First-principles data

* amorphous In-Ga oxide (In:Ga = 1:1), O atom (bonded to 2 In and 1 Ga; 3.33 Å from the defect) at an O vacancy holding one H (charge +1; as H on metal; the missing O was bonded to 1 In and 2 Ga; nearest metals Ga at 1.6 Å, In at 2.1 Å, Ga at 2.1 Å, In at 3.5 Å and Ga at 3.7 Å): LAK on r2SCAN geometries (remark: such values missed their lab check; a learned potential made the glass) ¹⁷O NMR quadrupolar coupling parameter C_Q 3.64 MHz
* the reaction Ti(CH3)Cl3* → Ti(CH3)Cl2* + Cl* on N/Ti-terminated TiN(100): optB88-vdW//rev-vdW-DF2 (remark: the same calculation in rev-vdW-DF2 missed its lab check) barrier height from the adsorbed reactant to the transition state 1.06 eV, ETS − E(gas-phase reactant) -2.53 eV
* heavily Ge-doped ZnO (P6₃mc) at a doping level of 8.8×10²⁰ cm⁻³ (2.08% of Zn replaced), non-SOC calculation, ordered array of charge-neutral dopants, undoped r2SCAN cell parameters, dopant point group 3m: HSE06 on r2SCAN geometries (remark: this method missed its lab check) increase in the optical gap ΔEg,opt (undoped host, rigid bands, equal electron density) 1.632 eV, optical effective mass m*_opt from rigidly filling the undoped host's conduction band with as many electrons 0.494 m0, unscreened plasma frequency ħω_p (rigid-band model of the undoped host, same electron density) 2.22 eV
* homogeneous gas reaction in which Pt(CH3)2(CO)2 oxidatively adds GeH4 to afford PtH(GeH3)(CH3)2(CO)2: PBE0-D3(BJ)//ωB97X-D3(BJ) (remark: the same calculation in ωB97M-V missed its lab check on transition metals' reaction enthalpies) enthalpy of reaction at 298 K 25.6 kJ/mol
* Si(111), with one OH on each top Si atom, band of the rock of CH3 bonded to Si (the 3rd highest in wavenumber of 3 such; one mode per cell) at the reacting site after the step O-H* + SiMe3(NMe2) → O-SiMe3* + HNMe2, 1.2 nm² cell: r2SCAN+rVV10 (remark: not checked against measurements; an idealized termination; the product may have lower forms) out-of-plane IR intensity per cell 0.1 km/mol
* amorphous In-Zn oxide (In:Zn = 2:1), O atom (bonded to 3 In and 1 Zn; 3.25 Å from the defect) at an O vacancy holding one H (charge +1; as H on metal; the missing O was bonded to 3 In; nearest metals In at 2.0 Å, In at 2.3 Å, In at 3.4 Å, In at 3.6 Å and In at 3.8 Å): HSE06 on r2SCAN geometries (remark: such values missed their lab check; a learned potential made the glass) ¹⁷O NMR quadrupolar coupling parameter C_Q 3.52 MHz
* reaction Rh(hfac)(CO)2(g) + 5/2 O2(g) → Rh(s) + 5/2 CF2O(g) + 2 CO2(g) + 5/2 CO(g) + HF(g), hfac: hexafluoroacetylacetonate: ωB97M(2) with measured sublimation enthalpies (remark: the same calculation in ωB97M-V missed its lab check) enthalpy change of the reaction at 298 K -9.81 eV
* cubic SrTiO3 (Pm-3m) doped with Zr on 3.7% of the Ti sites (6.2×10²⁰ cm⁻³), periodic charge-neutral doping, pristine r2SCAN lattice constants, SOC not included: r²SCAN (remark: not checked against measurements; forms that distort the whole host were lower) ΔE_VBM (doped minus undoped, host cores aligned) -0.016 eV, Bloch character retained by the valence band edge 100 %, Zr character of the VBM 0.0 %, host-core-aligned shift of the conduction band minimum (CBM) with doping 0.019 eV, conduction-band-edge spectral weight after doping 90 %, Zr contribution to the conduction band minimum 0.4 %
* gas-phase reaction of InCl3 with CH3CH(CH3)OH to form In(CH3CH(CH3)O)Cl2 by proton transfer and HCl elimination: collision-limit rate theory on CCSD(T)//ωB97X-D3(BJ) (remark: the same calculation in ωB97M-V missed its lab check on rates; no saddle was found, and the real rate may be far lower) upper bound on log10(k∞/cm³ molecule⁻¹ s⁻¹) at 100 °C -20.0, upper bound on log10(k∞/cm³ molecule⁻¹ s⁻¹) at 200 °C -18.1, upper bound on log10(k∞/cm³ molecule⁻¹ s⁻¹) at 300 °C -16.8, upper bound on log10(k∞/cm³ molecule⁻¹ s⁻¹) at 400 °C -15.9
* diamond (C), substitutional silicon impurity paired with a native carbon interstitial, charge +1, C1 but nearly Cs symmetry, local vibrational mode: the 3rd highest of 3, mostly of atoms other than the defect's C: r²SCAN E_kin(atom)/E_kin(mode) for one C at 1.30 Å from the defect C 0.41, fraction of the mode's kinetic energy on a nearby C atom (larger contribution of 2 such atoms) 0.38, fraction of the mode's kinetic energy on a nearby C atom (smaller contribution of 2 such atoms) 0.11, KE(defect C)/KE(mode) 0.03
* amorphous indium-zinc oxide (1:3 In:Zn), Zn atom (bonded to 4 O; 2.37 Å from the defect) (the lower in coupling of 2 such) at interstitial H (charge -1; as H on metal; nearest metals Zn at 1.6 Å, Zn at 2.4 Å, Zn at 2.4 Å, Zn at 2.7 Å and Zn at 3.2 Å): LAK on r2SCAN geometries (remark: such values missed their lab check; a learned potential made the glass; usually not the lowest form at this charge; includes a lasting rearrangement of the glass) ⁶⁷Zn NQCC (C_Q) -18.7 MHz
* post-reaction complex of the ligand exchange Ta(CH3O)5 + Al(CH3)3 → Ta(CH3O)4(CH3) + Al(CH3O)(CH3)2 in the gas phase, spin singlet: ωB97M-V//ωB97X-D3(BJ) (remark: not checked against measurements) enthalpy change from the free reactants at 298 K -191.4 kJ/mol
* an antiparallel bilayer of GaSe-type GaTe sliding from AbbA BaaB to AbbA CbbC stacking, sites lettered from the bottom, anions in capitals: LDA (remark: not checked against measurements; the LDA lacks long-range dispersion) interlayer binding energy (in AbbA CbbC stacking) 10.05 meV/Å²
* GaN, boron substitutional on gallium paired with a beryllium substitutional on gallium, spin-1/2 center with charge 0, near-Cs symmetry: PBEsol on HSE06 geometries net unpaired spin on all boron atoms combined -0.01 electrons, net unpaired spin on all beryllium atoms combined 0.01 electrons, net unpaired spin on all gallium atoms combined 0.01 electrons, net unpaired spin on all nitrogen atoms combined 0.99 electrons
* amorphous gallium-zinc oxide (2:1 Ga:Zn), Ga atom (bonded to 4 O; 3.46 Å from the defect) at an O vacancy holding one H (charge +1; as H on metal; the missing O was bonded to 3 Ga; nearest metals Ga at 1.8 Å, Ga at 1.9 Å, Ga at 2.9 Å, Ga at 3.5 Å and Zn at 3.5 Å): r²SCAN (remark: such values missed their lab check; a learned potential made the glass; the sign means little, as η is near 1) ⁷¹Ga quadrupolar coupling constant C_Q 8.0 MHz, η (EFG) 1
* amorphous-phase InGaZnO4, reaction Zn-O + H2 → Zn-H + H-O of one molecule with one Zn-O bond, arithmetic mean across 3 typical bonds: r2SCAN+rVV10 (remark: this method missed its lab check on reaction energies; a learned potential made the glass; the search is unsure in glasses with a metal; reducing the cations instead may be far more favourable) ΔE_rxn (vs. free molecule + empty glass, negative = favourable) 1.20 eV
* Al2O3/Al0.25Ga0.75N(0001) with N_O near the interface, Ga-face (0001) Al0.25Ga0.75N/a-Al2O3 interface 1, site 2.8 Å into the Al2O3, bonded to 4 Al: HISS (remark: one site in one model; a metastable level in HSE06; the same calculation in HSE06 missed its lab check) ε(0/-1) − E_VBM, Al0.25Ga0.75N 1.39 eV
* monoclinic HfO2 in P21/c, Si on Hf's site next to Si on Hf's site, in its lowest form at each charge: r²SCAN (remark: not checked against measurements) ΔV_rel (q = -2, EF = EV) 7.5 Å^3, trace of the relaxation volume tensor for q = -2, EF at the CBM 5.8 Å^3, formation energy shift per percent of tensile biaxial (001) strain, q = -2, at EF = EV 24 meV/%, strain sensitivity of the charged-state formation energy at the VBM, q = -2, uniaxial tensile stress along [100], signed per unit tensile strain -119 meV/%
* Ru(Me-amd)2(CO)2 adsorbed on Al-terminated RuAl(100) precovered with 14.9 Al per nm², 1.61 nm² cell, Me-amd: N,N'-dimethylacetamidinate: r2SCAN+rVV10//rev-vdW-DF2 (remark: the same calculation in rev-vdW-DF2 missed its lab check on clean surfaces; the surface itself rearranges; the layer is metastable) adsorption energy (negative values indicate binding) -2.51 eV
* reaction Ni(CH2CHCH2)(Cp)* → Ni(CH2CCH2)(Cp)* + H* on Si-terminated NiSi2(111) precovered with 5.2 CH3 per nm², surface cell area 1.15 nm²: harmonic transition-state theory on rev-vdW-DF2 (remark: this method missed its lab check on clean surfaces' barriers; DFT didn't follow the whole path; may be too fast, as any rise to the separated fragments isn't counted) log10(k1/s⁻¹), forward step, T = 200 °C -3.8, log10(k1/s⁻¹), forward step, T = 300 °C -0.7, log10(k1/s⁻¹), forward step, T = 400 °C 1.5, log10 γ (reaction probability per gas-phase collision with the surface, no blocking by the layer, 300 °C) -14.1
* β-phase Si3N4(0001) with mixed surface termination, 6.0 NH2 plus 6.0 NH per nm², etch step (*N)2SiF2 + HF(g) → (*N)SiF3 + *NH (HF breaking the Si-N back bond; once the site has reacted with 1 HF; the site also has a dative bond to *NH2), 1.50 nm² surface cell: transition-state theory on r2SCAN+rVV10 (remark: this method missed its lab check on barriers; a higher saddle may lie on the way) log10(rate/s⁻¹) per free site, from the gas at 1 Torr and 250 °C 0.4, log10(rate/s⁻¹) per free site, from the gas at 1 Torr and 600 °C 1.3, base-10 logarithm of the forward rate constant in s⁻¹ at 25 °C, with the adsorbed state as the initial state -5.7, base-10 logarithm of the forward rate constant in s⁻¹ at 250 °C, with the adsorbed state as the initial state 2.1, base-10 logarithm of the forward rate constant in s⁻¹ at 600 °C, with the adsorbed state as the initial state 6.3
* homogeneous gas reaction in which CoH(PF3)3 oxidatively adds NH3 to afford CoH2(NH2)(PF3)3: PBE0-D3(BJ)//ωB97X-D3(BJ) (remark: the same calculation in ωB97M-V missed its lab check on activation energies; a lower saddle may exist) activation enthalpy at 298 K (from separated reactants, quintet path) 305.7 kJ/mol
* a-SiOₓ with x = 1.5 and one extra Ge atom, charge state 0, averaged over cells: HSE06 on r2SCAN geometries (remark: not checked against measurements; the glass is a bond-switching model; an electronic state is unsure) migration barrier over 10 Å from the lowest-energy site 2.50 eV
* germanium dangling bond back-bonded to three germanium atoms near the interface of GeO2 with Ge(001), 0.9 Å into the Ge from interface 1, total charge 0, reaction: Ge-H + NH3 → Ge-NH2 + H2: r²SCAN (remark: one path at one site in one model; a route with other bond changes is lower; an end point may not be fully relaxed; only H's modes are counted; not checked against measurements) ZPE correction to Ea,fwd with ordinary hydrogen (protium) -0.200 eV, ZPE correction to the forward barrier (D) -0.141 eV, ΔE_ZPE,rev (H) -0.025 eV, ΔZPE of the reverse barrier with deuterium -0.018 eV, reaction-energy shift from zero-point motion for ¹H -0.174 eV, difference in zero-point energy between products and reactants, with deuterium -0.123 eV